the gas-phase reaction HfCl3(OiPr) → HfCl2(OiPr) + Cl was studied in PBE0-D3(BJ), where its interatomic distance from hafnium to the chlorine atom of the leaving ligand in the reactant equals 2.328 angstrom, its total Wiberg-Mayer bond index to the leaving ligand equals 1.00, its reciprocal of the compliance constant of the bond that breaks equals 242 N/m, its q_Bader(LG), reactant (LG = leaving group) equals -0.65 e and its vertical electronic dissociation energy (unrelaxed fragments) equals 537 kJ mol⁻¹. Within PBE0-D3(BJ), the gas-phase reaction HfCl3(OH) → HfCl2(OH) + Cl is found to have an interatomic distance from hafnium to the chlorine atom of the leaving ligand in the reactant of 2.321 angstrom, a total Wiberg-Mayer bond index to the leaving ligand of 1.02, a reciprocal of the compliance constant of the bond that breaks of 248 N/m, a q_Bader(LG), reactant (LG = leaving group) of -0.63 e and a vertical electronic dissociation energy (unrelaxed fragments) of 534 kJ mol⁻¹.